First-principles data

fluorinated wurtzite ZnO(0001), with 5.6 bridging F per nm², after replacing 0.9 O per nm² by 2 F each, 1.08 nm² cell by r²SCAN+rVV10 (remark: a rebuilt layer, which a real surface needn't reach; the polar slab has an unscreened field) → Q_Bader (mean, before modification) of surface Zn that ends up bonded to 1 added F 1.33 e, Q_Bader (mean, after modification) of surface Zn bonded to 1 added F 1.38 e, mean bond distance ⟨r⟩ before surface treatment for the surviving backbonds to F and O of a surface Zn atom to which the treatment attaches 1 new F 2.019 angstrom, average intact back-bond distance to F and O on the modified surface, for surface Zn coordinated by 1 added F 2.018 angstrom
Ti solute at the Σ13 (320)/[001] symmetrical tilt grain boundary of fcc Cu, area per solute atom of 0.69 nm² by RPBE (remark: the same calculation in r2SCAN missed its lab check) → E_seg,min (from a bulk Cu substitutional site, negative if bound) -0.45 eV